Computed values

[r²SCAN ΔSCF on r²SCAN+rVV10 geometries] hydroxylated anatase TiO2(001) at a terminal OH coverage of 4.7 nm⁻², Cl atom (bonded to Si, and to Ti of the surface; accepting an H bond from O; one of 2 alike) of intact adsorbed Si(nPr)Cl3, coverage 0.78 per nm² (remark: not checked against measurements; the real surface's full reconstruction is left out): Cl 2p3/2 core-level shift relative to Cl bonded to Si in gas-phase Si(nPr)Cl3 = -1.71 eV, initial-state part of the Cl 2p3/2 shift (relative to Cl bonded to Si in gaseous Si(nPr)Cl3) = -0.01 eV, final-state (screening) part of the Cl 2p3/2 shift (relative to Cl bonded to Si in gaseous Si(nPr)Cl3) = -1.70 eV
[r²SCAN ΔSCF on r²SCAN+rVV10 geometries] clean Ta(110) surface, Cl atom (in Cl4Ta; bonded to Ta, and to 2 Ta of the surface; one of 2 alike) of the adsorbed product of the step TaCl5 → TaCl4* + Cl*, coverage 0.81 per nm² (remark: not checked against measurements; the product may have lower forms): ΔEB(Cl 2p3/2) + Φ(adsorbate-free surface), relative to the average over 5 Cl bonded to Ta in gaseous TaCl5 = -1.37 eV, initial-state part of the Cl 2p3/2 shift (relative to Cl bonded to Ta in gaseous TaCl5, a mean over 5 such atoms, after adding the adsorbate-free surface's work function) = 1.03 eV, final-state (screening) part of the Cl 2p3/2 shift (relative to Cl bonded to Ta in gaseous TaCl5, a mean over 5 such atoms, after adding the adsorbate-free surface's work function) = -2.40 eV
[RPBE ΔSCF on r²SCAN+rVV10 geometries] Ir(111)-(2×2) with 0.25 ML of O in fcc sites, Cl atom (bonded to Al) of intact adsorbed AlMeCl2, coverage 0.98 per nm² (remark: not checked against measurements; at best metastable, as a reacted form is lower): core-level Cl 2p3/2 binding-energy shift (relative to Cl bonded to Al in gaseous AlMeCl2, after adding the adsorbate-free surface's work function) = -2.22 eV
[PBEsol ΔSCF on r²SCAN+rVV10 geometries] bare 4H-SiC(11-20), Cl atom (bonded to Si of the surface) of reacted BCl3 (split into BCl2 (on C and Si) and Cl (on Si)), coverage 0.93 per nm² (remark: not checked against measurements; other products may be lower): Cl 2p3/2 binding energy shift relative to Cl bonded to B in gas-phase BCl3 = -2.66 eV
[HSE06 ΔSCF on r²SCAN+rVV10 geometries] bare (100)-oriented silicon surface with asymmetric dimers in a primitive (2×2) pattern, Cl atom (bonded to Ta; Cl-Ta 2.25 Å; one of 2 alike) of intact adsorbed TaCl5, coverage 0.85 per nm² (remark: not checked against measurements; partly dissociated, with a bond stretched by over 18%; at best metastable, as a reacted form is lower; less sure, as electrons probably drifted into a level that the hole pulls down): ΔBE Cl 2p3/2 vs. gaseous TaCl5 reference averaged over 5 Cl atoms bonded to Ta = -1.19 eV
[PBEsol ΔSCF on r²SCAN+rVV10 geometries] dimerized (100) surface of Si0.5Ge0.5 with (2×1) periodicity and one hydrogen atom adsorbed on each dimer atom, Cl atom (in Cl3In; bonded to In; one of 2 alike) of reacted InCl3 (inserted into a surface Ge-Si bond), coverage 0.82 per nm² (remark: not checked against measurements; one random arrangement of the alloy; other products may be lower): Cl 2p3/2 binding energy shift relative to Cl bonded to In in gas-phase InCl3 = -3.24 eV
[r²SCAN ΔSCF on r²SCAN+rVV10 geometries] bare w-ZnO(10-10), Cl atom (bonded to 2 Zn of the surface) of the adsorbed product of the step SiCl3* → SiCl2* + Cl* (earlier: Si2Cl6 dissociates at its bond to SiCl3; SiCl3 = trichlorosilyl), coverage 0.75 per nm² (remark: not checked against measurements; the product may have lower forms): Cl 2p3/2 binding energy shift relative to Cl bonded to Si in gas-phase Si2Cl6 = -3.05 eV, Cl 2p3/2 BE shift, initial-state part (reference: Cl bonded to Si in gas-phase Si2Cl6) = -1.55 eV, core-hole screening part of the Cl 2p3/2 CLS relative to Cl bonded to Si in an isolated Si2Cl6 molecule = -1.50 eV
[r²SCAN ΔSCF on r²SCAN+rVV10 geometries] TiN(111), with a full layer of O in the places of the next N, and H on one O in three, Cl atom (in Cl3Ti; bonded to Ti; one of 3 alike) of the adsorbed product of the step O-H* + TiCl4 → O-TiCl3* + HCl, coverage 1.08 per nm² (remark: not checked against measurements; an idealized termination; the product may have lower forms): Cl 2p3/2 binding energy shift relative to Cl bonded to Ti in gas-phase TiCl4 (work function of the adsorbate-free surface added) = -4.62 eV, Cl 2p3/2 BE shift, initial-state part (adsorbate-free surface WF added, reference: Cl bonded to Ti in gas-phase TiCl4) = -2.44 eV, electronic relaxation part of the work-function-corrected chlorine 2p3/2 XPS shift vs. Cl attached to Ti in TiCl4 vapour (Φ of the adsorbate-free surface added) = -2.18 eV
[PBEsol ΔSCF on r²SCAN+rVV10 geometries] clean Cu(111) surface, Cl atom (bonded to W) of intact adsorbed WCl5, coverage 1.14 per nm² (remark: not checked against measurements; may be in another magnetic state; a charge-transfer final state, so the main line may lie higher): Cl 2p3/2 binding energy shift relative to Cl bonded to H in gas-phase HCl (work function of the adsorbate-free surface added) = -4.90 eV
[HSE06 ΔSCF on r²SCAN+rVV10 geometries] β-Si3N4 (10-10) facet functionalized with NH2 at 4.5/nm² and NH at 4.5/nm², Cl atom (bonded to Si; one of 2 alike) of intact adsorbed SiH2Cl2, coverage 0.76 per nm² (remark: not checked against measurements): Cl 2p3/2 binding energy shift relative to Cl bonded to Si in gas-phase SiH2Cl2 = -4.29 eV
[r²SCAN ΔSCF on r²SCAN+rVV10 geometries] clean surface of Al2O3 in the amorphous phase, Cl atom (bonded to Al) of intact adsorbed AlCl3, coverage 0.90 per nm² (remark: not checked against measurements; one small patch, and a learned potential made the glass; partly dissociated, with a bond stretched by over 18%; a bond of the surface opens): Cl 2p3/2 binding energy shift relative to Cl bonded to Al in gas-phase AlCl3 = -1.50 eV, Cl 2p3/2 BE shift, initial-state part (reference: Cl bonded to Al in gas-phase AlCl3) = -0.74 eV, core-hole screening part of the Cl 2p3/2 CLS relative to Cl bonded to Al in an isolated AlCl3 molecule = -0.76 eV
[HSE06 ΔSCF on r²SCAN+rVV10 geometries] α-cristobalite SiO2(101) with 2.4 OSiMe3 and 2.4 OH per nm², Cl atom (in Cl2Si; bonded to Si; one of 2 alike) of reacted SiCl2 (turned into CH3Cl2Si (with CH3 from the slab, on Si)), coverage 0.61 per nm² (remark: not checked against measurements; one of several forms of this termination; other products may be lower): Cl 2p3/2 binding energy shift relative to Cl bonded to Si in gas-phase SiCl2 = -1.81 eV